Calculated properties

## amorphous SiO2 film surface with an areal OH density of 4.1/nm², reaction O-H* + Ru(EtCp)2 → O-Ru(EtCp)* + EtCpH (Ru(EtCp)2 = bis(ethylcyclopentadienyl)ruthenium) at a full inhibitor layer of hexamethyldisilazane (bound by SiMe3(NHSiMe3) + H* → SiC3H9* + SiC3H11N; 2.8 per nm²), less one molecule per cell,, 1.45 nm² supercell, gas pressure 10 Pa
transition-state theory on optB88-vdW//r2SCAN+rVV10 results
remark: not checked against measurements; one patch of a glass that a learned potential made; the slab has a lower form; with estimated vibrations
lg(k_des/s⁻¹) for gaseous product desorption, T = 250 °C: 9.2

## amorphous HfO2 film surface with an areal OH density of 6.7/nm², reaction O-H* + HfCl4 → O-HfCl3* + HCl at a full inhibitor layer of isopropanol (bound by iPrOH + OH* → C3H7O* + H2O; 5.0 per nm²), 1.19 nm² supercell, gas pressure 10 Pa
transition-state theory on HSE06-D3(BJ)//r2SCAN+rVV10 results
remark: not checked against measurements; from a constrained structure, not a true saddle; one patch of a glass that a learned potential made; with estimated vibrations
log10(k/s⁻¹) from the adsorbed state at 250 °C: -10.6

## clean C54-TiSi2(001) surface, reaction Ru(EtCp)(dmpd) → C14H19Ru* + H* (by C-H scission; Ru(EtCp)(dmpd) = (2,4-dimethylpentadienyl)(ethylcyclopentadienyl)ruthenium), surface cell area 1.57 nm²
r2SCAN+rVV10 results
remark: not checked against measurements; other bonds change too; the slab has a lower form
reaction energy from the separated reactants to the adsorbed products, with the surface annealed: -3.57 eV

## amorphous Al2O3 film surface with an areal OH density of 7.2/nm², reaction O-H* + MoO2(acac)2 → O-MoO2(acac)* + Hacac (MoO2(acac)2 = bis(acetylacetonato)dioxomolybdenum) at a full inhibitor layer of acetic acid (bound by AcOH + OH* → C2H3O2* + H2O; 5.4 per nm²), surface cell area 1.11 nm²
ωB97M-V//r2SCAN+rVV10 results
remark: not checked against measurements; one patch of a glass that a learned potential made; the inhibitors move aside, over an unknown barrier; the reference layer relaxed to a lower form; the slab has a lower form
transition-state energy relative to the separated reactants: 1.65 eV
reaction energy to the adsorbed products, relative to the separated reactants: 0.88 eV
reaction energy to the fully separated products, referenced to the separated reactants: 0.49 eV